Simulation summary

[r2SCAN shifted to the HSE06 gap] Re4Ge7 [P-4c2, #116]: calculated energy difference ΔE (absorption onset minus band gap) = 0.26 eV, E_onset (direct absorption, α = 10/μm) = 1.67 eV, direct absorption coefficient at 589 nm = 37 per μm, ideal PCE at 0.5 μm absorber thickness (direct transitions only) = 24.6 %
[r²SCAN] YPtGa3 [I4mm, #107]: elastic stiffness constant C11 = 142 GPa, elastic stiffness constant C12 = 65.8 GPa, elastic stiffness constant C13 = 96.4 GPa, elastic stiffness constant C33 = 163 GPa, elastic stiffness constant C44 = 32.8 GPa, elastic stiffness constant C66 = 42.7 GPa
[r2SCAN+rVV10] C10H6Cl2O2 [P212121]: Cl 3p orbital occupancy per atom = 5.0, band center ε_3p − E_VBM of occupied Cl states = -3.88 eV
[r2SCAN+rVV10] GdI3·9H2O [Pmmn, #59]: electron DOS mass mde = 23 m0, Nc at 300 K = 2.8e+21 cm^-3, energy offset of the next same-spin conduction band = 0.00 eV, ΔE from CBM to opposite-spin CBM = 0.67 eV, effective mass (holes) = 5.6 m0, mdh* = 7.4 m0
[r²SCAN] La4AgN2 [Cmcm, #63]: plasma frequency ωp = 2.19 eV, root mean square (RMS) electron velocity on the Fermi surface = 2.66 ×10⁵ m/s, product of electrical resistivity ρ and carrier mean free path λ = 29.2 ×10⁻¹⁶ Ω m², minimum plasma frequency = 1.83 eV, largest principal plasma frequency = 2.44 eV, figure of merit ρλ along the optimal transport axis = 22.6 ×10⁻¹⁶ Ω m²
[r²SCAN] Zr3Al3C [Fd-3m, #227]: volume per atom = 17.0 A^3/atom
[HSE] SrAgZn2F8 [I-4, #82]: size of the largest magnetic moment inside any silver atomic sphere = 0.68 μB
[r2SCAN shifted to the HSE06 gap] Bi2(SeO4)(TeO3)2 [C2/c, #15]: E_onset (direct absorption, α = 1/μm) = 4.98 eV, calculated energy difference ΔE (absorption onset minus band gap) = 0.14 eV, E_onset (direct absorption, α = 10/μm) = 5.28 eV, direct absorption coefficient at 589 nm = 0.00 per μm, ideal PCE at 0.5 μm absorber thickness (direct transitions only) = 0.0 %
[r2SCAN+U] Ac3Cu2CmO8 [P4mm, #99]: Cm 6d electron count per atom (filled states) = 1.2, occupied Cm 6d band center relative to the Fermi level = -2.87 eV, Cm 5f electron count per atom (filled states) = 7.1, occupied Cm 5f band center relative to the Fermi level = -1.12 eV, O 2p orbital occupancy per atom = 4.8, EF-referenced center of mass of the occupied O 2p partial DOS = -2.31 eV
[r²SCAN] DyMn4Al8 [I4/mmm, #139]: Dy 5d orbital occupancy per atom = 2.4, EF-referenced center of mass of the occupied Dy 5d partial DOS = -2.51 eV, Mn 3d orbital occupancy per atom = 5.9, EF-referenced center of mass of the occupied Mn 3d partial DOS = -2.39 eV, Al 3p orbital occupancy per atom = 2.3, EF-referenced center of mass of the occupied Al 3p partial DOS = -3.64 eV
[r2SCAN+rVV10] K2ZnPo2 [Ibam, #72]: principal component of the electric field gradient at the potassium site = 0.76 ×10²¹ V/m², K-site field-gradient asymmetry parameter = 0.82, magnitude of the K quadrupole coupling constant = 1.11 MHz, frequency of the uppermost K NQR line = 0.616 MHz, principal component of the electric field gradient at the zinc site = 0.45 ×10²¹ V/m², Zn-site field-gradient asymmetry parameter = 0.39
[r2SCAN+U+rVV10] ordered TiI1.5Br0.5 [Pmn21, #31]: absolute local spin moment on Ti including SOC = 1.63 μB
[r²SCAN] La3Pd2Au4 [C2/m, #12]: bulk modulus B = 76 GPa
[r2SCAN shifted to the HSE06 gap] La2(SeO3)3 (lanthanum selenite) [Pnma, #62]: long-wavelength refractive index = 1.90, high-frequency dielectric constant ε∞ = 3.61, real refractive index (589 nm) = 1.93, zero-frequency electronic birefringence Δn(0) = 0.068, 589 nm birefringence = 0.072, Abbe value = 38
[r²SCAN] ScZrIr6 [P4/mmm]: Sc-3d N(EF) per eV per Sc atom = 0.61, Zr-4d N(EF) per eV per Zr atom = 0.67, Ir-5d N(EF) per eV per Ir atom = 0.87
[r²SCAN] CoPtSn4 [P4/mmm, #123]: average interband dielectric loss factor ε″ over the 800–2500 nm band = 25